First-principles data

a free-standing (0001) film of 4 cation layers cut from hexagonal (P-3m1) La2O3, indexed on a 3.9 × 3.9 × 6.1 Å cell, 2×2 cell, with 3 HCl taken up on each face per 53 Å² cell / r2SCAN+rVV10 (remark: not checked against measurements; the film left that phase as it relaxed, and what it became depends on the search; the phase may yet survive in DFT; sensitive to the arrangement of H) / cation interlayer relaxation Δd_1,2 vs. bulk (counted from the higher-E_vac surface): 8.6 % / cation interlayer relaxation Δd_2,3 vs. bulk (counted from the higher-E_vac surface): 1.7 % / cation interlayer relaxation Δd_3,4 vs. bulk (counted from the higher-E_vac surface): 8.2 %
unsupported (001) nanosheet comprising 7 cationic layers of orthorhombic Pca21-ZrO2, bulk polarization along c, pristine surfaces, named by the polarization of the unrelaxed slab / r2SCAN+rVV10 (remark: this method missed its lab check; the film left that phase as it relaxed, and what it became depends on the search) / relaxation of the metal-layer spacing d_1,2 compared with the bulk crystal (first layer on the positive side of the polarization): 4.7 % / relaxation of the metal-layer spacing d_3,4 compared with the bulk crystal (first layer on the positive side of the polarization): 3.7 % / relaxation of the metal-layer spacing d_4,5 compared with the bulk crystal (first layer on the positive side of the polarization): 3.7 %
unsupported (101) nanosheet comprising 8 cationic layers of orthorhombic Pca21-Hf0.5Zr0.5O2, c-axis polarization, alternating hafnium and zirconium planes, HCl uptake of 1 per 37 Å² per side / r2SCAN+rVV10 (remark: not checked against measurements; it may have no barrier to the lower form; only metastable) / relaxation of the metal-layer spacing d_1,2 compared with the bulk crystal (first layer on the positive side of the polarization): -16.9 % / relaxation of the metal-layer spacing d_2,3 compared with the bulk crystal (first layer on the positive side of the polarization): 6.6 % / relaxation of the metal-layer spacing d_3,4 compared with the bulk crystal (first layer on the positive side of the polarization): -1.7 % / relaxation of the metal-layer spacing d_4,5 compared with the bulk crystal (first layer on the positive side of the polarization): 2.5 % / relaxation of the metal-layer spacing d_5,6 compared with the bulk crystal (first layer on the positive side of the polarization): 0.1 % / relaxation of the metal-layer spacing d_6,7 compared with the bulk crystal (first layer on the positive side of the polarization): 4.2 %